DFT results

Within PET-OMAD-S+D3(BJ) (machine-learned potential), N<sub>3</sub>Cl (space group Cmc2<sub>1</sub>) (pressurized to 8 GPa) is found to have a V/N of 11.9 Å³ per atom.
Within HSE, HfSn2PtS8 (space group C2/m) (-3% biaxial strain in the (100) plane) (remark: without LO-TO splitting) is found to have an ω<sub>max</sub>(Γ) of 350 cm^-1.
MgSiO<sub>3</sub> post-perovskite (space group Cmcm) (uniaxial strain ε = +2% along [010]) was studied in r²SCAN, where its E(ε) − E(0) equals 4.114 meV atom⁻¹ and its uniaxial stress σ (positive in tension) equals 8.073 GPa.
Pd2Cu3 (space group C2/m) was studied in r²SCAN, where its λ<sub>e</sub>-ph equals 0.090 and its electron mean free path at room temperature equals 42.42 nm.
Ge<sub>3</sub>Si<sub>6</sub>C (space group Cm) (uniaxial strain ε = -3% along [001]) was studied in GGA-PBEsol, where its lowest optical phonon frequency at Γ (imaginary shown as negative) equals 90.30 cm^-1.
Sr<sub>3</sub>In<sub>2</sub>As<sub>4</sub> (space group C2/m) was studied in r2SCAN+D3(BJ), where its average electron effective mass equals 0.32 m_0.
Within PET-OMAD-S (machine-learned potential), La<sub>3</sub>In<sub>2</sub>Ga (space group P-3m1) (under uniaxial strain of +1.5% in the [11-20] direction, other dimensions fixed) is found to have an E(ε) − E(0) of 1.365 meV atom⁻¹ and a uniaxial stress σ (positive in tension) of 1.038 GPa.
Within TM, RbCsAg<sub>4</sub>P<sub>2</sub> (space group I-4m2) is found to have an average electron effective mass of 0.25 m_0.
MgPt<sub>6</sub>Cu (space group Fm-3m) was studied in DFT-LDA, where its E<sub>form</sub> equals -0.34 eV atom⁻¹.
Within r2SCAN-L, AgAu (space group P4/nmm) (using the AgIn cell parameters) (remark: doubtful) is found to have a mean Fermi velocity ⟨v<sub>F</sub>⟩ of 10.85 10⁵ m/s.
Within r²SCAN, MgGaTlSe2Te2 (space group C2) (+1.5% shear strain between [001] and [010]) is found to have a computed electronic band gap of 0.79 eV.
Within HSE, Ti<sub>2</sub>BN (space group Cmcm) (+0.75% shear, axes [100] and [010]) is found to have a computed electronic band gap of 0.00 eV.